DFT results

Within r2SCAN+rVV10, a bilayer of GaSe-type GaInS2 (S-In-Ga-S from the bottom) on SnSe2 with its upper layer shifted 1/6 of the cell's long diagonal from AbC CbbC stacking (notation read upward, anions as capital letters, coherently strained to a shared lattice, AbC-AccA at 1/3) (remark: not checked against measurements) is found to have an energy relative to AbC AccA stacking of 44.42 meV per unit cell, a van der Waals gap (distance between facing atomic planes) of 3.506 Å and an out-of-plane potential difference (top minus bottom, in vacuum) of 335.8 mV.

Within r2SCAN+rVV10, an antiparallel bilayer of GaSe-type AlSe on PtSe2 with its upper layer shifted 5/6 of the cell's long diagonal from AbC CbbC stacking (notation read upward, anions as capital letters, coherently strained to a shared lattice, AbC-AccA at 1/3) (remark: not checked against measurements) is found to have an energy relative to AbC AccA stacking of 45.07 meV per unit cell, a van der Waals gap (distance between facing atomic planes) of 3.620 Å and an out-of-plane potential difference (top minus bottom, in vacuum) of 124.3 mV.